DFT results

[LAK on r2SCAN geometries] amorphous mixed oxide of indium, gallium and zinc in the atomic proportions 3:1:1, In atom (bonded to 6 O; 3.75 Å from the defect) at an O vacancy holding one H (charge +1; as H on metal; the missing O was bonded to 2 In and 2 Zn; nearest metals Zn at 1.9 Å, Zn at 1.9 Å, In at 2.1 Å, In at 2.5 Å and Zn at 3.7 Å) (remark: such values missed their lab check, which had only other elements; a learned potential made the glass; the sign means little, as η is near 1): quadrupole coupling C_Q of ¹¹⁵In = 101 MHz
[DFT (r2SCAN)] a-InZnO (In:Zn = 5:1), In atom (with a share of the trapped electrons; neighbours O at 2.06, 2.11, 2.20 and 2.21 Å; nearest metal Zn at 3.06 Å; 2.06 Å from the defect) at an O vacancy (charge 0; the missing O was bonded to 3 In and 1 Zn; nearest metals In at 2.1 Å, Zn at 2.1 Å, In at 2.1 Å, In at 2.4 Å and In at 3.8 Å) (remark: such values missed their lab check, which had only other elements; a learned potential made the glass; it may ionize in a larger cell): quadrupole coupling C_Q of ¹¹⁵In = 152 MHz, field-gradient asymmetry η = 0.86
[DFT (r2SCAN)] amorphous mixed oxide of indium, gallium and zinc in the atomic proportions 1:3:6, In atom (bonded to 5 O; to 6 O without the defect; 3.73 Å from the defect) at an O vacancy (charge 0; the missing O was bonded to 1 Ga and 3 Zn; nearest metals Zn at 1.4 Å, Ga at 1.6 Å, Zn at 2.4 Å, Zn at 2.6 Å and Zn at 3.3 Å) (remark: such values missed their lab check, which had only other elements; a learned potential made the glass; includes a lasting rearrangement of the glass; the sign means little, as η is near 1): quadrupole coupling C_Q of ¹¹⁵In = -203 MHz, field-gradient asymmetry η = 0.93
[LAK on r2SCAN geometries] amorphous In-Zn oxide (In:Zn = 2:1), In atom (bonded to 6 O at 2.11 to 2.33 Å), defect-free, quenched sample 4 (remark: such values missed their lab check, which had only other elements; a learned potential made the glass): quadrupole coupling C_Q of ¹¹⁵In = 82 MHz
[HSE06 on r2SCAN geometries] a-InZnO (In:Zn = 1:5), In atom (bonded to 5 O; 2.49 Å from the defect) at an O vacancy holding one H (charge -1; as H on metal; the missing O was bonded to 2 In and 2 Zn; nearest metals Zn at 1.8 Å, Zn at 2.0 Å, In at 2.3 Å, In at 2.7 Å and Zn at 3.4 Å) (remark: such values missed their lab check, which had only other elements; a learned potential made the glass; it may ionize in a larger cell; metals trap two of the electrons, and in HSE06 such forms are almost never as stable as charge +1): quadrupole coupling C_Q of ¹¹⁵In = 304 MHz
[r2SCAN with semicore states] amorphous mixed oxide of indium, gallium and zinc in the atomic proportions 3:2:1, In atom (bonded to 6 O at 2.03 to 2.48 Å), defect-free quenched configuration #5 (remark: such values missed their lab check, which had only other elements; a learned potential made the glass): quadrupole coupling C_Q of ¹¹⁵In = 310 MHz
[HSE06 on r2SCAN geometries] a-InGaO (In:Ga = 1:2), In atom (bonded to 5 O and 1 H; to 6 O without the defect; 2.00 Å from the defect) at an O vacancy with one H 2.7 Å away (charge -1; as H on metal; the missing O was bonded to 1 In and 2 Ga; the metals nearest to the vacant site are Ga at 0.8 Å, In at 2.3 Å, Ga at 2.8 Å, Ga at 3.2 Å and Ga at 3.5 Å) (remark: such values missed their lab check, which had only other elements; a learned potential made the glass; metals trap two of the electrons, and in HSE06 such forms are almost never as stable as charge +1; the sign means little, as η is near 1): quadrupole coupling C_Q of ¹¹⁵In = -121 MHz
[LAK on r2SCAN geometries] a-InGaO (In:Ga = 3:1), In atom (bonded to 5 O; 3.56 Å from the defect) at an O vacancy holding one H (charge +1; as H on metal; the missing O was bonded to 4 In; nearest metals In at 2.2 Å, In at 2.3 Å, In at 2.3 Å, In at 2.4 Å and In at 3.6 Å) (remark: such values missed their lab check, which had only other elements; a learned potential made the glass): quadrupole coupling C_Q of ¹¹⁵In = -388 MHz
[r2SCAN with semicore states] a-InGaO (In:Ga = 1:1), In atom (bonded to 6 O at 2.10 to 2.45 Å), defect-free quenched configuration #5 (remark: such values missed their lab check, which had only other elements; a learned potential made the glass; the sign means little, as η is near 1): quadrupole coupling C_Q of ¹¹⁵In = -228 MHz
[LAK on r2SCAN geometries] amorphous mixed oxide of indium, gallium and zinc in the atomic proportions 5:1:6, In atom (with a share of the trapped electrons; neighbours O at 2.08, 2.16 and 2.55 Å; nearest metal Zn at 2.50 Å; 3.32 Å from the defect) at an O vacancy holding one H (charge -1; as H on metal; the missing O was bonded to 3 In and 1 Zn; nearest metals Zn at 1.7 Å, In at 1.9 Å, In at 2.7 Å, Zn at 3.1 Å and In at 3.2 Å) (remark: such values missed their lab check, which had only other elements; a learned potential made the glass; metals trap two of the electrons, and in HSE06 such forms are almost never as stable as charge +1): quadrupole coupling C_Q of ¹¹⁵In = -571 MHz, field-gradient asymmetry η = 0.58
[LAK on r2SCAN geometries] amorphous mixed oxide of indium, gallium and zinc in the atomic proportions 10:1:1, In atom (bonded to 5 O; 3.38 Å from the defect) at interstitial H (charge -1; as a hydroxyl; nearest metals In at 2.6 Å, In at 2.6 Å, In at 2.8 Å, In at 2.9 Å and Zn at 2.9 Å) (remark: such values missed their lab check, which had only other elements; a learned potential made the glass; metals trap two of the electrons, and in HSE06 such forms are almost never as stable as charge +1; includes a lasting rearrangement of the glass): quadrupole coupling C_Q of ¹¹⁵In = -137 MHz
[DFT (r2SCAN)] amorphous In2O3, In atom (with a share of the trapped electrons; neighbours O at 2.07, 2.11, 2.26 and 2.28 Å; nearest metal In at 3.14 Å; 1.95 Å from the defect) at an O vacancy (charge 0; the missing O was bonded to 4 In; nearest metals In at 2.0 Å, In at 2.2 Å, In at 2.5 Å, In at 2.5 Å and In at 3.4 Å) (remark: such values missed their lab check, which had only other elements; a learned potential made the glass; it may ionize in a larger cell): quadrupole coupling C_Q of ¹¹⁵In = -209 MHz, field-gradient asymmetry η = 0.27
[HSE06 on r2SCAN geometries] amorphous InGaZnO4 quenched at 3 K/ps, In atom (bonded to 5 O; 2.55 Å from the defect) at interstitial H (charge -1; as a hydroxyl; nearest metals Ga at 2.4 Å, Zn at 2.4 Å, In at 2.5 Å, In at 2.8 Å and Ga at 3.3 Å) (remark: such values missed their lab check, which had only other elements; a learned potential made the glass; it may ionize in a larger cell; metals trap two of the electrons, and in HSE06 such forms are almost never as stable as charge +1; includes a lasting rearrangement of the glass): quadrupole coupling C_Q of ¹¹⁵In = -207 MHz
[r2SCAN with semicore states] a-InGaO (In:Ga = 2:1), In atom (bonded to 6 O at 2.11 to 2.25 Å), defect-free quenched configuration #5 (remark: such values missed their lab check, which had only other elements; a learned potential made the glass): quadrupole coupling C_Q of ¹¹⁵In = 205 MHz
[r2SCAN with semicore states] amorphous mixed oxide of indium, gallium and zinc in the atomic proportions 4:1:1, In atom (bonded to 6 O at 2.14 to 2.25 Å), defect-free quenched configuration #5 (remark: such values missed their lab check, which had only other elements; a learned potential made the glass): quadrupole coupling C_Q of ¹¹⁵In = 172 MHz
[LAK on r2SCAN geometries] amorphous mixed oxide of indium, gallium and zinc in the atomic proportions 1:1:2, In atom (bonded to 5 O at 2.06 to 2.41 Å), defect-free quenched configuration #8 (remark: such values missed their lab check, which had only other elements; a learned potential made the glass): quadrupole coupling C_Q of ¹¹⁵In = -215 MHz
[DFT (r2SCAN)] a-InGaO (In:Ga = 1:5), In atom (bonded to 6 O; 2.61 Å from the defect) at interstitial H (charge +1; as a hydroxyl; nearest metals Ga at 2.3 Å, In at 2.6 Å, Ga at 2.7 Å, In at 2.9 Å and In at 2.9 Å) (remark: such values missed their lab check, which had only other elements; a learned potential made the glass): quadrupole coupling C_Q of ¹¹⁵In = -156 MHz, field-gradient asymmetry η = 0.82
[HSE06 on r2SCAN geometries] amorphous In-Ga-Zn oxide (In:Ga:Zn = 2:1:2), In atom (bonded to 6 O; 3.74 Å from the defect) at interstitial H (charge -1; as H on metal; nearest metals Zn at 1.7 Å, Zn at 1.7 Å, In at 3.2 Å, In at 3.2 Å and Zn at 3.5 Å) (remark: such values missed their lab check, which had only other elements; a learned potential made the glass; usually not the lowest form at this charge): quadrupole coupling C_Q of ¹¹⁵In = 295 MHz
[LAK on r2SCAN geometries] amorphous mixed oxide of indium, gallium and zinc in the atomic proportions 3:1:2, In atom (bonded to 6 O; 3.58 Å from the defect) at an O vacancy with one H 2.3 Å away (charge -1; as H on metal; the missing O was bonded to 3 In and 1 Ga; the metals nearest to the vacant site are Ga at 1.8 Å, In at 2.1 Å, In at 2.3 Å, In at 2.7 Å and Zn at 3.0 Å) (remark: such values missed their lab check, which had only other elements; a learned potential made the glass; the structure isn't a minimum in HSE06; it may ionize in a larger cell; metals trap two of the electrons, and in HSE06 such forms are almost never as stable as charge +1): quadrupole coupling C_Q of ¹¹⁵In = 206 MHz
[LAK on r2SCAN geometries] amorphous mixed oxide of indium, gallium and zinc in the atomic proportions 2:3:1, In atom (bonded to 6 O at 2.05 to 2.30 Å), defect-free quenched configuration #4 (remark: such values missed their lab check, which had only other elements; a learned potential made the glass; the sign means little, as η is near 1): quadrupole coupling C_Q of ¹¹⁵In = -213 MHz
[LAK on r2SCAN geometries] a-InZnO (In:Zn = 1:2), In atom (with a share of the trapped electrons; neighbours O at 2.11, 2.21 and 2.22 Å; nearest metal Zn at 2.61 Å; 2.76 Å from the defect) at interstitial H (charge -1; as a hydroxyl; nearest metals In at 2.5 Å, In at 2.6 Å, In at 2.8 Å, In at 2.9 Å and In at 3.3 Å) (remark: such values missed their lab check, which had only other elements; a learned potential made the glass; metals trap two of the electrons, and in HSE06 such forms are almost never as stable as charge +1; includes a lasting rearrangement of the glass): quadrupole coupling C_Q of ¹¹⁵In = -440 MHz, field-gradient asymmetry η = 0.35